Q: What does ωB97M-V//ωB97X-D3(BJ) give for gaseous RuO2Br⁺ (triplet, cation of: bromodioxoruthenium) (remark: the singlet is spin-contaminated, so the true gap may differ much; a ground state's spin is unsure)?
A: The ΔE_elec(singlet − triplet) is 0.01 eV.

Task: estimate the ωB97M-V//ωB97X-D3(BJ) result for gaseous WOF⁻ (triplet, anion of: fluorooxotungsten) (remark: the singlet is spin-contaminated, so the true gap is probably about twice this; a ground state's spin is unsure).
Answer: ΔE_elec(singlet − triplet) 0.36 eV

Q: What does PBE0-D3(BJ)//ωB97X-D3(BJ) give for gaseous Ti(OtBu)⁺ (triplet, rearranged, cation of: (tert-butoxo)titanium) (remark: the singlet is spin-contaminated, so the true gap is probably about twice this)?
A: The ΔE_elec(singlet − triplet) is 0.40 eV.

Q: What does PBE0-D3(BJ)//ωB97X-D3(BJ) give for gaseous OsI3⁺ (triplet, cation of: osmium triiodide) (remark: the singlet is spin-contaminated, so the true gap is probably about twice this)?
A: The ΔE_elec(singlet − triplet) is 0.32 eV.

Task: estimate the PBE0-D3(BJ)//ωB97X-D3(BJ) result for gaseous MoCp2Me⁺ (triplet, cation of: bis(cyclopentadienyl)(methyl)molybdenum) (remark: a ground state's spin is unsure).
Answer: ΔE_elec(singlet − triplet) 0.20 eV

Task: estimate the r²SCAN-D4//ωB97X-D3(BJ) result for gaseous ZrCl(NH2) (name: amidochlorozirconium) (remark: the singlet is spin-contaminated, so the true gap may differ much; a ground state's spin is unsure).
Answer: ΔE_elec(singlet − triplet) 0.12 eV

Q: What does ωB97M-V//ωB97X-D3(BJ) give for gaseous Mo(NtBu)H2 (name: (tert-butylimido)dihydridomolybdenum) (remark: the singlet is spin-contaminated, so the true gap is probably about twice this)?
A: The ΔE_elec(singlet − triplet) is 0.37 eV.

Q: What does ωB97M-V//ωB97X-D3(BJ) give for gaseous Pt(acac)⁻ (triplet, anion of: (acetylacetonato)platinum) (remark: the singlet is spin-contaminated, so the true gap may differ much)?
A: The ΔE_elec(singlet − triplet) is 0.18 eV.

Q: What does B2GP-PLYP-D3(BJ)//ωB97X-D3(BJ) give for gaseous IrMeF3⁻ (triplet, anion of: trifluoro(methyl)iridium) (remark: the singlet is spin-contaminated, so the true gap is probably about twice this)?
A: The ΔE_elec(singlet − triplet) is 0.41 eV.

Q: What does r²SCAN-D4//ωB97X-D3(BJ) give for gaseous Ti(NMe2)2 (name: bis(dimethylamido)titanium) (remark: the singlet is spin-contaminated, so the true gap is probably about twice this)?
A: The ΔE_elec(singlet − triplet) is 0.31 eV.

Q: What does r²SCAN-D4//ωB97X-D3(BJ) give for gaseous MoCpCl2⁻ (triplet, anion of: dichloro(cyclopentadienyl)molybdenum) (remark: the singlet is spin-contaminated, so the true gap may differ much)?
A: The ΔE_elec(singlet − triplet) is 0.37 eV.

Task: estimate the r²SCAN-D4//ωB97X-D3(BJ) result for gaseous WF2Cl2 (name: dichlorodifluorotungsten).
Answer: ΔE_elec(singlet − triplet) 0.10 eV